Computed values

DFT-r2SCAN predicts that a substitutional Al impurity at the Si site (AlSi) (next to 3 Hf, 2 Si and 4 Ti) in HfTiSi2 (space group Pmn21, no. 31) (substituted fraction x = 1/16) has a density of states within about 0.4 eV of the Fermi energy of 0.334 states/eV per atom.
RPBE gives KAg (space group P4/mmm, no. 123) a density of states within about 0.4 eV of the Fermi energy of 0.188 states/eV per atom.
DFT-PBE predicts that HfWN2 (space group P-6, no. 174) has a density of states within about 0.4 eV of the Fermi energy of 0.149 states/eV per atom.
revPBE predicts that TaW3S8 (space group Pmm2, no. 25) has a density of states within about 0.4 eV of the Fermi energy of 0.216 states/eV per atom.
DFT-PBE gives Fe2CoPt (space group Pmm2, no. 25) a density of states within about 0.4 eV of the Fermi energy of 0.728 states/eV per atom, a spin polarisation of the electronic states near the Fermi level of -52.22 % and a maximum spin magnetic moment on a single atom of 2.872 Bohr magnetons.
WC gives a substitutional Ni impurity at the Fe site (NiFe) (14-fold site) in Fe8CN (space group Fm-3m, no. 225) (doped with 12.5% nickel) a density of states within about 0.4 eV of the Fermi energy of 0.886 states/eV per atom, a spin polarisation of the electronic states near the Fermi level of -30.67 %, a total magnetization of the cell of 17.05 Bohr magnetons and a maximum spin magnetic moment on a single atom of 2.765 Bohr magnetons.
MS2 predicts that KAu5 (space group P6/mmm, no. 191) has a density of states within about 0.4 eV of the Fermi energy of 0.223 states/eV per atom.
DFT-PBEsol gives RuPt (space group P-6m2) a density of states within about 0.4 eV of the Fermi energy of 1.369 states/eV per atom.
PBE+D3(BJ) gives a substitutional Pb impurity at the Mg site (PbMg) in MgAl4 (space group P-1, no. 2) (substituted fraction x = 1/7) a density of states within about 0.4 eV of the Fermi energy of 0.392 states/eV per atom.
DFT-PBE predicts that LiLaGa6 (space group P4/mmm) has a density of states within about 0.4 eV of the Fermi energy of 0.394 states/eV per atom.
DFT (LDA) predicts that a substitutional I impurity at the Te site (ITe) in Sn4S5Te2Se (space group Cm, no. 8) (doped with 25% iodine) has a density of states within about 0.4 eV of the Fermi energy of 0.180 states/eV per atom.
DFT-r2SCAN predicts that rutile tungsten(IV) oxide (space group P42/mnm, no. 136) (remark: doubtful) has a density of states within about 0.4 eV of the Fermi energy of 0.286 states/eV per atom.
LDA (VWN) predicts that a substitutional Bi impurity at the S site (BiS) (next to 3 Mo) in MoHfS4 (space group P-6m2, no. 187) (doped with 25% bismuth) has a density of states within about 0.4 eV of the Fermi energy of 0.562 states/eV per atom.
DFT-PBEsol gives a neutral vacancy on the N sublattice (VN) in scandium(III) nitride (space group I4/mmm, no. 139) (+1.6% biaxial strain in the (001) plane, 32-atom supercell) a density of states within about 0.4 eV of the Fermi energy of 0.152 states/eV per atom.
DFT-PBEsol gives a neutral Sn antisite on the Ir site (SnIr) (site 2 of 2) in Ir3SnO8 (space group P2/m, no. 10) (24 atoms/cell) a density of states within about 0.4 eV of the Fermi energy of 0.432 states/eV per atom.
DFT-PBEsol predicts that WMoSi4 (space group C2/m, no. 12) has a density of states within about 0.4 eV of the Fermi energy of 0.123 states/eV per atom.
DFT-r2SCAN predicts that a neutral C vacancy in Sn2CGe (space group P-4m2) (32-atom cell) has a density of states within about 0.4 eV of the Fermi energy of 0.237 states/eV per atom.
AM05 predicts that InGaSe2 (space group P4/mmm) has a density of states within about 0.4 eV of the Fermi energy of 0.381 states/eV per atom.
DFT-PBE predicts that Ti2MnOs (space group Fm-3m, no. 225) has a density of states within about 0.4 eV of the Fermi energy of 0.698 states/eV per atom.
revTPSS gives HfZr4N5 (space group R-3m, no. 166) a density of states within about 0.4 eV of the Fermi energy of 0.329 states/eV per atom.
r2SCAN+D3(BJ) predicts that a neutral vacancy on the Ta sublattice (VTa) (site 1 of 2) in 4Hb-tantalum(IV) selenide (space group P63/mmc, no. 194) (36 atoms/cell) has a density of states within about 0.4 eV of the Fermi energy of 0.574 states/eV per atom.
r2SCAN+rVV10 gives a neutral Hf-on-Zr antisite (site 2 of 2) in HfZr2N3 (space group P-3m1) (36-atom cell) a density of states within about 0.4 eV of the Fermi energy of 0.251 states/eV per atom.
WC gives VTaNbC3 (space group P3m1) a density of states within about 0.4 eV of the Fermi energy of 0.443 states/eV per atom.
RPBE gives Ti4MoWNi2Si8 (space group Cm, no. 8) a density of states within about 0.4 eV of the Fermi energy of 0.440 states/eV per atom.
WC predicts that a substitutional Cr impurity at the Mn site (CrMn) in MnCo2 (space group P-3m1, no. 164) (substituted fraction x = 1/9) has a density of states within about 0.4 eV of the Fermi energy of 1.502 states/eV per atom.
DFT-PBEsol predicts that Ti3W3C5 (space group Cm, no. 8) has a density of states within about 0.4 eV of the Fermi energy of 0.354 states/eV per atom.
DFT-PBEsol gives V6As5P (space group P-62m, no. 189) a density of states within about 0.4 eV of the Fermi energy of 0.710 states/eV per atom and a formation energy referenced to the P63/mmc phases of VP and VAs of 2.832 meV per atom.
RPBE gives a neutral Si vacancy (5-fold site) in SrAuSi3 (space group I4mm) (25-atom cell) a density of states within about 0.4 eV of the Fermi energy of 0.272 states/eV per atom.
DFT-PBE predicts that hexagonal Laves phase ScRu2 has a density of states within about 0.4 eV of the Fermi energy of 1.065 states/eV per atom.
r2SCAN+rVV10+SOC gives a substitutional Hf impurity at the Zr site (HfZr) (site 3 of 3) in ZrTiN2 (space group P2/m, no. 10) (doped with 25% hafnium) a density of states within about 0.4 eV of the Fermi energy of 0.366 states/eV per atom.
DFT-r2SCAN gives a neutral vacancy on the Ti sublattice (VTi) (next to 8 Al, 2 Ta and 2 Ti) in TiTaAl2 (space group C2/m, no. 12) (36 atoms/cell) a density of states within about 0.4 eV of the Fermi energy of 0.584 states/eV per atom.
DFT-r2SCAN predicts that a neutral vacancy on the Ti sublattice (VTi) in rock-salt titanium(III) nitride (32 atoms/cell) has a density of states within about 0.4 eV of the Fermi energy of 0.405 states/eV per atom.